{"compound": "chlorinated monoclinic HfO₂(1̄11) surface with 2.3 terminal and 6.9 bridging Cl atoms per nm²", "system": "MoO2Cl2 adsorbed, 10 Pa gas pressure, 1.31 nm² cell", "method": "transition-state theory on r2SCAN+rVV10", "remark": "not checked against measurements; includes the strain of a crowded layer", "log10 of the equilibrium fractional coverage by the intact molecule at 250 °C, ignoring reactions": -8.8}
{"compound": "clean W(110)", "system": "H2O adsorbed on a full inhibitor layer of HCOOH (bound by HCOOH → CHO2* + ½ H2; 7.4 per nm²), 10 Pa gas pressure, 1.48 nm² cell", "method": "transition-state theory on optB88-vdW//r2SCAN+rVV10", "remark": "r2SCAN+rVV10 missed its lab check on layers' densities and losses", "log10 of the equilibrium fractional coverage by the intact molecule at 250 °C, ignoring reactions": -6.3}